Relaxed structures from a DFT study of Ru on In's site in InP (F-43m)

They can include metastable forms and reference structures, such as a clean host or a free molecule. Learned potentials proposed many of the starting structures, and made any amorphous part.

A periodic cell (In127P128Ru, charge +1), relaxed in r2SCAN:
256
Lattice="-11.8135 11.8135 11.8135 11.8135 -11.8135 11.8135 11.8135 11.8135 -11.8135" pbc="T T T"
In 11.791 8.897 -8.897
In 8.896 11.792 -8.897
P 7.381 7.381 -7.381
P 13.282 7.42 -7.42
P 10.339 10.34 -7.38
P 7.419 13.283 -7.42
In 5.902 5.902 -5.902
In 11.809 5.926 -5.926
In 8.855 8.855 -5.903
In 5.926 11.81 -5.926
P 7.375 4.425 -4.425
P 13.288 4.445 -4.445
P 4.424 7.375 -4.425
P 10.335 7.384 -4.43
P 7.384 10.336 -4.43
P 4.444 13.289 -4.445
In 11.813 2.962 -2.962
In 17.716 2.958 -2.958
In 8.856 5.903 -2.953
In 14.766 5.91 -2.957
In 5.903 8.856 -2.953
In 2.962 11.814 -2.962
In 5.91 14.766 -2.957
In 2.958 17.717 -2.958
In 5.9 2.946 -2.946
In 2.946 5.901 -2.946
In 11.812 8.859 -2.949
In 8.859 11.813 -2.949
P 7.388 1.477 -1.477
P 13.286 1.481 -1.481
P 19.193 1.474 -1.474
P 4.393 4.394 -1.469
P 10.337 4.431 -1.478
P 16.243 4.429 -1.477
P 1.476 7.388 -1.477
P 7.368 7.368 -1.475
P 13.291 7.382 -1.475
P 4.431 10.338 -1.478
P 10.332 10.333 -1.473
P 1.48 13.287 -1.481
P 7.382 13.292 -1.475
P 4.429 16.243 -1.477
P 1.473 19.193 -1.474
P 1.318 1.318 -1.318
Ru -0.001 0 0
In 5.917 0 0
In 11.813 0 0
In 17.709 0 0
In 2.916 2.917 0.022
In 8.864 2.954 0.001
In 14.762 2.954 -0.001
In -0.001 5.918 0
In 5.887 5.887 0.004
In 11.813 5.907 0
In 2.954 8.865 0.001
In 8.851 8.851 0
In -0.001 11.813 0
In 5.906 11.813 0
In 2.954 14.762 -0.001
In -0.001 17.709 0
P 1.318 -1.318 1.318
P -1.319 1.318 1.318
P 7.388 -1.477 1.477
P 13.286 -1.481 1.481
P 19.193 -1.474 1.474
P 4.433 1.474 1.474
P 10.34 1.481 1.481
P 16.238 1.477 1.477
P 1.473 4.434 1.474
P 7.383 4.429 1.478
P 13.289 4.431 1.478
P -1.477 7.388 1.477
P 4.429 7.384 1.478
P 10.335 7.382 1.476
P 1.48 10.34 1.481
P 7.382 10.335 1.476
P -1.482 13.287 1.481
P 4.431 13.289 1.478
P 1.476 16.239 1.477
P -1.474 19.193 1.474
In 5.901 -2.947 2.947
In 2.916 0.022 2.917
In 0.021 2.917 2.917
In 17.725 2.946 2.947
In -2.947 5.901 2.947
In 11.814 8.859 2.949
In 8.859 11.814 2.949
In 2.946 17.726 2.947
In 11.813 -2.962 2.962
In 17.716 -2.958 2.958
In 8.864 0.001 2.954
In 14.762 -0.001 2.954
In 5.91 2.958 2.958
In 11.812 2.962 2.962
In 2.958 5.91 2.958
In 8.86 5.91 2.957
In 14.77 5.903 2.953
In 0 8.865 2.954
In 5.91 8.861 2.957
In -2.963 11.814 2.962
In 2.962 11.813 2.962
In -0.001 14.762 2.954
In 5.903 14.771 2.953
In -2.959 17.717 2.958
P 7.375 -4.425 4.425
P 13.288 -4.445 4.445
P 4.393 -1.47 4.394
P 10.337 -1.478 4.431
P 16.243 -1.478 4.429
P 1.473 1.474 4.434
P 7.383 1.477 4.429
P 13.289 1.478 4.431
P -1.47 4.394 4.394
P 4.432 4.432 4.432
P 10.338 4.445 4.445
P 16.251 4.425 4.425
P -4.426 7.375 4.425
P 1.477 7.384 4.43
P 7.388 7.389 4.438
P 13.29 7.384 4.43
P -1.479 10.338 4.431
P 4.444 10.338 4.445
P 10.336 10.337 4.425
P -4.446 13.289 4.445
P 1.478 13.289 4.431
P 7.384 13.291 4.43
P -1.478 16.243 4.429
P 4.424 16.252 4.425
In 5.902 -5.902 5.902
In 11.809 -5.926 5.926
In 8.856 -2.953 5.903
In 14.766 -2.957 5.91
In 2.946 -2.947 5.901
In -0.001 0 5.918
In 5.887 0.004 5.887
In 11.813 0 5.907
In -2.947 2.946 5.901
In 2.958 2.958 5.91
In 8.86 2.957 5.91
In 14.77 2.953 5.903
In -5.903 5.902 5.902
In 0.003 5.887 5.887
In 5.911 5.911 5.911
In 11.817 5.926 5.926
In -2.953 8.856 5.903
In 2.957 8.861 5.91
In 8.866 8.867 5.913
In -5.927 11.81 5.926
In -0.001 11.813 5.907
In 5.926 11.817 5.926
In -2.958 14.766 5.91
In 2.952 14.771 5.903
P 7.381 -7.381 7.381
P 13.282 -7.42 7.42
P 4.424 -4.425 7.376
P 10.335 -4.43 7.384
P 1.476 -1.477 7.388
P 7.368 -1.475 7.369
P 13.291 -1.476 7.382
P -1.477 1.477 7.388
P 4.429 1.477 7.384
P 10.335 1.476 7.382
P -4.425 4.425 7.376
P 1.477 4.429 7.384
P 7.388 4.438 7.389
P 13.29 4.43 7.384
P -7.382 7.381 7.381
P -1.476 7.368 7.369
P 4.437 7.389 7.389
P 10.343 7.42 7.42
P -4.43 10.336 7.384
P 1.475 10.335 7.382
P 7.419 10.344 7.42
P -7.42 13.283 7.42
P -1.476 13.292 7.382
P 4.429 13.291 7.384
In 11.791 -8.897 8.897
In 8.855 -5.903 8.855
In 5.903 -2.953 8.857
In 11.812 -2.949 8.859
In 2.954 0.001 8.865
In 8.851 -0.001 8.851
In 11.814 2.949 8.859
In 0 2.954 8.865
In 5.91 2.957 8.861
In -2.953 5.903 8.857
In 2.957 5.91 8.861
In 8.866 5.912 8.867
In -5.904 8.855 8.855
In -0.001 8.851 8.851
In 5.912 8.867 8.867
In 11.835 8.897 8.897
In -8.897 11.792 8.897
In -2.949 11.813 8.859
In 2.948 11.814 8.859
In 8.896 11.835 8.897
P 10.339 -7.38 10.34
P 7.384 -4.43 10.336
P 4.431 -1.478 10.338
P 10.332 -1.473 10.333
P 1.48 1.481 10.34
P 7.382 1.476 10.335
P -1.479 4.431 10.338
P 4.444 4.445 10.338
P 10.336 4.425 10.337
P -4.43 7.384 10.336
P 1.475 7.382 10.335
P 7.419 7.42 10.344
P -7.38 10.34 10.34
P -1.474 10.333 10.333
P 4.425 10.337 10.337
P 10.495 10.495 10.495
In 8.896 -8.897 11.792
In 5.926 -5.926 11.81
In 2.962 -2.962 11.814
In 8.859 -2.949 11.813
In -0.001 0 11.814
In 5.906 0 11.814
In 8.859 2.949 11.814
In -2.963 2.962 11.814
In 2.962 2.962 11.813
In -5.927 5.926 11.81
In -0.001 5.907 11.814
In 5.926 5.926 11.817
In -8.897 8.897 11.792
In -2.949 8.859 11.813
In 2.948 8.859 11.814
In 8.896 8.897 11.835
P 7.419 -7.42 13.283
P 4.444 -4.445 13.289
P 1.48 -1.481 13.287
P 7.382 -1.476 13.292
P -1.482 1.481 13.287
P 4.431 1.478 13.289
P -4.446 4.445 13.289
P 1.478 4.431 13.289
P 7.384 4.43 13.291
P -7.42 7.42 13.283
P -1.476 7.382 13.292
P 4.429 7.384 13.291
In 5.91 -2.957 14.766
In 2.954 -0.001 14.762
In -0.001 2.954 14.762
In 5.903 2.953 14.771
In -2.958 5.91 14.766
In 2.952 5.903 14.771
P 4.429 -1.477 16.243
P 1.476 1.477 16.239
P -1.478 4.429 16.243
P 4.424 4.425 16.252
In 2.958 -2.958 17.717
In -0.001 0 17.709
In 2.946 2.946 17.726
In -2.959 2.958 17.717
P 1.473 -1.474 19.193
P -1.474 1.474 19.193

A periodic cell (In127P128Ru, net moment 1 μB), relaxed in r2SCAN:
256
Lattice="-11.8135 11.8135 11.8135 11.8135 -11.8135 11.8135 11.8135 11.8135 -11.8135" pbc="T T T"
In 8.864 11.812 -8.861
P 10.341 10.333 -7.386
P 7.388 13.292 -7.387
In 5.905 5.906 -5.907
In 8.865 8.853 -5.911
In 14.769 8.852 -5.91
In 5.91 11.813 -5.911
P 7.381 4.43 -4.43
P 10.342 7.374 -4.435
P 16.246 7.371 -4.436
P 7.389 10.334 -4.437
P 4.426 19.181 -4.417
In 11.811 2.951 -2.95
In 8.861 5.905 -2.954
In 14.767 5.882 -2.973
In 5.91 8.859 -2.959
In 11.818 8.853 -2.959
In 2.958 11.812 -2.958
In 8.868 11.811 -2.962
In 5.908 14.765 -2.956
In 5.903 2.957 -2.95
In 2.952 5.936 -2.927
In 2.952 17.696 -2.934
P 1.475 1.478 -1.474
P 7.376 1.48 -1.47
P 13.288 1.477 -1.47
P 19.198 1.478 -1.476
P 4.427 4.437 -1.471
P 10.336 4.431 -1.475
P 16.246 4.428 -1.476
P 7.386 7.384 -1.479
P 13.293 7.367 -1.49
P 4.442 10.343 -1.486
P 10.343 10.334 -1.482
P 1.481 13.285 -1.479
P 7.396 13.295 -1.489
P 1.473 19.185 -1.471
P 1.492 7.433 -1.434
P 4.426 16.206 -1.448
In 5.902 -0.002 0.004
In 11.809 0 0.005
In 17.723 -0.001 0.003
In 2.951 2.957 0.003
In 8.856 2.957 0.004
In 14.768 2.952 0.004
In 0.007 5.928 0.008
In 5.904 5.918 0.002
In 11.813 5.906 0.001
In 8.865 8.859 -0.004
In 14.766 8.852 -0.009
In 5.922 11.817 -0.015
In 2.968 14.698 0.042
In 0.008 17.695 0.009
In 5.902 17.706 0.004
In 2.951 20.666 0.003
In 2.965 8.938 0.057
In 0.061 11.823 0.061
P 7.378 -1.481 1.48
P 13.285 -1.48 1.481
P -1.475 1.478 1.475
P 4.427 1.478 1.479
P 10.331 1.478 1.48
P 16.25 1.48 1.48
P 1.478 4.438 1.479
P 7.378 4.437 1.479
P 13.289 4.43 1.479
P -1.435 7.433 1.492
P 4.429 7.398 1.478
P 10.338 7.386 1.478
P 16.242 7.382 1.475
P 7.392 10.343 1.465
P -1.48 13.285 1.482
P 1.485 16.207 1.486
P 7.355 16.206 1.481
P -1.471 19.185 1.474
P 4.426 19.187 1.48
P 1.472 22.149 1.473
P 4.351 13.099 1.556
P 1.661 10.519 1.662
In 5.849 8.938 2.941
In 8.865 11.812 2.949
In 5.865 14.698 2.938
In 2.953 -0.003 2.954
In 8.855 -0.002 2.955
In 14.766 0.001 2.954
In 0.003 2.957 2.951
In 5.903 2.957 2.956
In 11.801 2.963 2.956
In 17.731 2.963 2.952
In -2.928 5.935 2.952
In 2.953 5.921 2.954
In 8.834 5.936 2.955
In 14.766 5.907 2.954
In 0.056 8.938 2.966
In 11.816 8.862 2.955
In -2.959 11.812 2.959
Ru 2.953 11.897 2.953
In 0.041 14.698 2.969
In -2.935 17.696 2.953
In 2.953 17.7 2.954
In 0.003 20.666 2.951
P 4.244 10.519 4.246
P 13.288 -4.431 4.43
P 4.433 -1.478 4.434
P 10.331 -1.481 4.43
P 16.248 -1.48 4.427
P 1.479 1.478 4.428
P 7.381 1.478 4.432
P 13.283 1.48 4.427
P -1.472 4.437 4.428
P 4.428 4.438 4.429
P 10.319 4.447 4.428
P 16.244 4.43 4.428
P 1.477 7.398 4.43
P 7.34 7.433 4.415
P 13.29 7.382 4.432
P -1.487 10.343 4.442
P 10.34 10.339 4.431
P 1.556 13.098 4.351
P 7.386 13.285 4.425
P -1.449 16.206 4.426
P 4.421 16.207 4.421
P -4.418 19.181 4.427
P 1.479 19.187 4.427
In 5.845 11.823 5.846
In 11.812 -5.904 5.912
In 8.857 -2.96 5.91
In 14.765 -2.952 5.904
In 0.004 -0.002 5.903
In 5.914 -0.003 5.915
In 11.809 -0.001 5.904
In -2.95 2.957 5.903
In 2.955 2.957 5.904
In 8.854 2.959 5.907
In 14.765 2.952 5.904
In -5.908 5.906 5.906
In 0.001 5.917 5.905
In 5.898 5.928 5.899
In 11.808 5.909 5.908
In -2.96 8.859 5.911
In 2.94 8.938 5.851
In 8.848 8.868 5.9
In 14.767 8.852 5.916
In -5.912 11.814 5.911
In -0.016 11.816 5.922
In 2.938 14.698 5.865
In -2.957 14.765 5.909
In 8.858 14.764 5.907
In 0.004 17.706 5.903
In 5.897 17.695 5.898
P 4.414 7.433 7.341
P 7.34 10.351 7.341
P 7.385 -7.386 7.385
P 13.292 -7.366 7.401
P 10.342 -4.424 7.393
P 16.242 -4.428 7.382
P 1.479 -1.481 7.379
P 7.398 -1.476 7.399
P 13.289 -1.475 7.38
P -1.471 1.479 7.377
P 4.431 1.478 7.382
P 10.335 1.478 7.383
P 16.245 1.477 7.377
P -4.43 4.43 7.382
P 1.479 4.437 7.379
P 7.375 4.444 7.376
P 13.287 4.428 7.383
P -1.48 7.384 7.386
P 10.327 7.389 7.378
P -4.438 10.334 7.39
P 1.464 10.343 7.393
P 13.29 10.333 7.389
P -7.387 13.292 7.389
P -1.49 13.295 7.396
P 4.424 13.285 7.386
P 1.48 16.206 7.355
In 2.954 5.935 8.835
In 5.899 8.868 8.849
In 8.836 11.814 8.837
In 11.813 -8.854 8.866
In 8.862 -5.905 8.862
In 5.909 -2.96 8.858
In 11.82 -2.946 8.872
In 2.954 -0.002 8.856
In 8.883 0 8.884
In 0.003 2.957 8.857
In 5.907 2.959 8.855
In 11.813 2.95 8.862
In -2.955 5.905 8.862
In 8.858 5.908 8.858
In -5.912 8.853 8.866
In -0.005 8.859 8.866
In 11.81 8.854 8.863
In -8.862 11.812 8.865
In -2.963 11.811 8.869
In 2.948 11.812 8.865
In 5.906 14.764 8.858
P 10.344 -7.37 10.345
P 7.393 -4.424 10.342
P 4.43 -1.481 10.332
P 1.479 1.478 10.332
P 7.382 1.478 10.335
P -1.475 4.43 10.337
P 4.427 4.447 10.319
P 10.335 4.427 10.335
P -4.436 7.374 10.342
P 1.477 7.385 10.339
P 7.378 7.389 10.327
P -7.387 10.333 10.342
P -1.483 10.334 10.344
P 4.43 10.339 10.341
P 10.321 10.337 10.322
P 10.379 -1.463 10.38
In 8.865 -8.854 11.813
In 5.911 -5.904 11.813
In 8.871 -2.946 11.821
In 0.004 0 11.81
In 5.904 -0.001 11.81
In -2.951 2.951 11.812
In 2.955 2.963 11.802
In 8.862 2.95 11.814
In 0 5.906 11.814
In 5.907 5.909 11.809
In -2.959 8.853 11.818
In 2.954 8.862 11.817
In 8.862 8.853 11.811
In 11.805 11.811 11.806
P 7.4 -7.366 13.293
P 1.48 -1.48 13.286
P 7.379 -1.475 13.29
P -1.471 1.477 13.288
P 4.426 1.48 13.284
P 1.478 4.43 13.289
P 7.382 4.427 13.288
P -1.49 7.368 13.294
P 4.432 7.382 13.291
P 7.388 10.332 13.29
In 5.903 -2.952 14.766
In 2.953 0.001 14.767
In 0.003 2.952 14.768
In 5.903 2.952 14.766
In -2.973 5.883 14.768
In 2.953 5.907 14.767
In -5.91 8.852 14.769
In -0.01 8.852 14.767
In 5.915 8.852 14.768
P 7.381 -4.428 16.243
P 4.426 -1.48 16.248
P 7.377 1.477 16.246
P -1.477 4.427 16.247
P 4.427 4.43 16.245
P -4.436 7.371 16.247
P 1.479 1.48 16.251
In 0.002 -0.001 17.724
In 2.951 2.963 17.732
P -1.477 1.478 19.199

A periodic cell (In127P128Ru, charge -1, net moment 2 μB), relaxed in r2SCAN:
256
Lattice="-11.8135 11.8135 11.8135 11.8135 -11.8135 11.8135 11.8135 11.8135 -11.8135" pbc="T T T"
In 11.844 8.894 -8.894
In 8.942 11.808 -8.942
P 7.384 7.384 -7.384
P 13.288 7.389 -7.387
P 10.344 10.329 -7.389
P 7.431 13.271 -7.431
In 5.908 5.909 -5.908
In 11.816 5.913 -5.911
In 8.866 8.865 -5.915
In 5.935 11.819 -5.935
P 7.381 4.429 -4.429
P 13.289 4.431 -4.429
P 4.431 7.386 -4.431
P 10.336 7.384 -4.43
P 7.386 10.339 -4.434
P 4.445 13.289 -4.446
In 5.898 2.955 -2.952
In 11.813 2.954 -2.953
In 2.956 5.904 -2.956
In 8.858 5.907 -2.954
In 5.909 8.864 -2.957
In 11.815 8.861 -2.955
In 2.962 11.817 -2.962
In 8.861 11.817 -2.956
In 5.906 14.773 -2.957
In 17.728 2.947 -2.948
In 14.77 5.904 -2.95
In 2.939 17.743 -2.939
P 7.378 1.475 -1.475
P 13.29 1.477 -1.475
P 4.423 4.426 -1.475
P 10.335 4.43 -1.475
P 16.247 4.426 -1.474
P 1.477 7.381 -1.477
P 7.382 7.384 -1.476
P 13.291 7.383 -1.475
P 4.43 10.339 -1.478
P 10.336 10.338 -1.476
P 1.48 13.291 -1.481
P 7.381 13.294 -1.478
P 4.425 16.251 -1.48
P 1.465 19.222 -1.466
P 1.328 1.399 -1.328
In 5.889 0.004 0.005
In 11.811 -0.001 0
In 2.918 2.919 -0.031
In 8.855 2.952 0
In 14.77 2.952 0.004
In 0.002 5.892 -0.002
In 5.9 5.902 -0.002
In 11.813 5.907 0.002
In 2.952 8.858 -0.002
In 8.859 8.86 0
In 0 11.816 0
In 5.906 11.815 0
In 2.952 14.773 0
In -0.005 17.738 0.005
P -1.286 1.285 1.286
P 1.327 -1.328 1.399
P 7.378 -1.476 1.475
P 13.29 -1.476 1.477
P 4.413 1.477 1.477
P 10.336 1.48 1.48
P 16.248 1.475 1.475
P 1.484 4.424 1.469
P 7.38 4.429 1.479
P 13.291 4.432 1.48
P -1.475 7.378 1.475
P 4.429 7.383 1.478
P 10.337 7.384 1.479
P 1.475 10.337 1.477
P 7.383 10.338 1.478
P -1.48 13.29 1.48
P 4.429 13.293 1.477
P 1.475 16.249 1.475
P -1.477 19.213 1.477
In 17.728 -2.948 2.947
In 2.918 -0.031 2.92
In 0.005 2.871 2.872
In 5.893 2.945 2.946
In 17.741 2.946 2.946
In -2.946 5.885 2.946
In 2.948 5.898 2.947
In -2.946 17.733 2.946
In 5.898 -2.952 2.955
In 11.813 -2.953 2.954
In 8.855 0 2.952
In 14.77 0.004 2.952
In 11.811 2.961 2.961
In 8.858 5.906 2.955
In 14.771 5.907 2.96
In -0.004 8.857 2.952
In 5.905 8.859 2.955
In 11.813 8.861 2.959
In -2.961 11.816 2.961
In 2.953 11.814 2.954
In 8.861 11.813 2.959
In 0 14.772 2.952
In 5.907 14.768 2.956
In 2.951 17.729 2.955
P 7.381 -4.429 4.429
P 13.289 -4.429 4.432
P 4.423 -1.475 4.427
P 10.335 -1.475 4.43
P 16.247 -1.474 4.427
P 1.484 1.469 4.424
P 7.38 1.479 4.429
P 13.291 1.48 4.432
P -1.458 4.382 4.382
P 4.429 4.429 4.43
P 10.34 4.443 4.444
P 16.255 4.424 4.424
P -4.424 7.371 4.424
P 1.474 7.38 4.427
P 7.384 7.384 4.432
P 13.293 7.388 4.438
P -1.481 10.336 4.432
P 4.429 10.337 4.432
P 10.338 10.338 4.435
P -4.444 13.287 4.444
P 1.475 13.291 4.43
P 7.384 13.292 4.433
P -1.479 16.246 4.429
P 4.429 16.246 4.429
In 5.908 -5.908 5.909
In 11.816 -5.911 5.913
In 2.956 -2.956 5.904
In 8.858 -2.954 5.908
In 14.77 -2.95 5.905
In 0.002 -0.002 5.893
In 5.9 -0.003 5.902
In 11.813 0.002 5.907
In -2.946 2.946 5.886
In 2.948 2.947 5.899
In 8.858 2.955 5.906
In 14.771 2.959 5.907
In -5.909 5.908 5.908
In -0.006 5.878 5.878
In 5.904 5.905 5.905
In 11.81 5.931 5.931
In -2.96 8.856 5.907
In 2.949 8.857 5.905
In 8.858 8.862 5.915
In -5.931 11.817 5.931
In -0.002 11.814 5.907
In 5.911 11.811 5.913
In -2.956 14.769 5.906
In 2.953 14.768 5.908
P 7.384 -7.384 7.385
P 13.288 -7.387 7.39
P 4.431 -4.432 7.387
P 10.336 -4.43 7.384
P 1.477 -1.477 7.382
P 7.382 -1.476 7.385
P 13.291 -1.475 7.383
P -1.475 1.475 7.379
P 4.429 1.477 7.384
P 10.337 1.479 7.384
P -4.424 4.424 7.372
P 1.474 4.427 7.38
P 7.384 4.432 7.384
P 13.293 4.438 7.388
P -7.387 7.386 7.386
P -1.476 7.368 7.368
P 4.427 7.382 7.382
P 10.342 7.417 7.417
P -4.439 10.333 7.388
P 1.474 10.336 7.383
P 7.387 10.338 7.39
P -7.418 13.285 7.417
P -1.48 13.29 7.384
P 4.429 13.291 7.384
In 11.845 -8.894 8.895
In 8.866 -5.915 8.866
In 5.909 -2.957 8.864
In 11.815 -2.956 8.861
In 2.952 -0.002 8.858
In 8.859 0 8.861
In -0.004 2.952 8.857
In 5.906 2.955 8.86
In 11.813 2.959 8.861
In -2.96 5.907 8.856
In 2.949 5.904 8.857
In 8.858 5.915 8.862
In -5.931 8.874 8.874
In -0.004 8.851 8.851
In 5.909 8.857 8.857
In 11.775 8.935 8.935
In -2.96 11.813 8.862
In 2.955 11.812 8.861
In 8.894 11.782 8.895
In -8.935 11.852 8.935
P 10.344 -7.39 10.329
P 7.386 -4.434 10.34
P 4.43 -1.478 10.339
P 10.336 -1.477 10.338
P 1.475 1.477 10.337
P 7.383 1.478 10.339
P -1.481 4.432 10.336
P 4.429 4.431 10.337
P 10.338 4.435 10.338
P -4.439 7.388 10.333
P 1.474 7.383 10.336
P 7.387 7.39 10.339
P -7.41 10.348 10.348
P -1.478 10.333 10.333
P 4.432 10.336 10.336
P 7.389 13.283 10.329
P 10.414 10.485 10.485
In 8.942 -8.943 11.808
In 5.935 -5.936 11.819
In 2.962 -2.963 11.817
In 8.861 -2.957 11.818
In 0 -0.001 11.816
In 5.906 0 11.816
In -2.961 2.961 11.816
In 2.953 2.954 11.814
In 8.861 2.958 11.813
In -5.931 5.931 11.817
In -0.002 5.907 11.814
In 5.911 5.913 11.811
In -2.96 8.861 11.813
In 2.955 8.861 11.812
In 8.894 8.895 11.782
Ru -11.782 11.782 11.782
In 5.921 11.811 11.811
In -8.935 8.935 11.852
P 7.431 -7.432 13.271
P 4.446 -4.446 13.289
P 1.48 -1.481 13.291
P 7.381 -1.478 13.294
P -1.48 1.48 13.29
P 4.429 1.476 13.293
P -4.444 4.443 13.287
P 1.475 4.43 13.292
P 7.384 4.433 13.292
P -7.418 7.417 13.285
P -1.48 7.384 13.29
P 4.429 7.384 13.291
P 7.389 10.329 13.283
In 5.906 -2.958 14.773
In 2.952 0 14.773
In 0 2.952 14.772
In 5.907 2.955 14.769
In -2.956 5.906 14.769
In 2.954 5.907 14.768
P 1.475 1.475 16.249
P -1.479 4.429 16.246
P 4.429 4.429 16.246
P 4.425 -1.48 16.252
In 2.939 -2.94 17.744
In -0.005 0.004 17.738
In -2.946 2.945 17.733
In 2.951 2.955 17.729
P 1.465 -1.466 19.223
P -1.477 1.477 19.213
